Calculated properties

DFT (r2SCAN) predicts that ZnTe (space group F-43m) (in shear on (111) along [11-2], other stresses relaxed) has a distance between the Zn-Te neighbours that the load stretches most (at 17.5% shear strain) of 2.681 Å, a distance between the Zn-Te neighbours that the load stretches most (at 21% shear strain) of 2.691 Å, a distance between the Zn-Te neighbours that the load stretches most (at 24.5% shear strain) of 2.700 Å, a distance between the Zn-Te neighbours that the load stretches most (at 28% shear strain) of 2.710 Å, a distance between the Zn-Te neighbours that the load stretches most (at 31.5% shear strain) of 2.719 Å and a distance between the Zn-Te neighbours that the load stretches most (at 35% shear strain) of 2.732 Å.